Within r2SCAN meta-GGA, Sc5Pt9Ge7 (space group P-6) is found to have a mean atomic volume of 16.9 Å³/atom.
Within r²SCAN+rVV10 shifted to the HSE06 gap, Tl₃TmY₂S₆ (space group C2/m) is found to have a refractive index in the long-wavelength limit of 2.58, an electronic part of the relative permittivity (εel) of 6.66, an optical constant n at 589 nm of 2.76, a double refraction at long wavelengths of 0.091, a birefringence value (Δn) at λ = 589 nm of 0.114 and a direct optical absorption onset E_onset at 1 μm⁻¹ of 3.29 eV.
ScMgZr (space group P4/nmm) was studied in r2SCAN meta-GGA, where its partial DOS of Sc 3d states at EF per eV and Sc atom equals 0.82 and its partial DOS of Zr 4d states at EF per eV and Zr atom equals 1.05.
Within r²SCAN+U, Mn₄O(PO₄)₂ (space group P2₁/c) is found to have a calculated bandgap of 2.96 eV.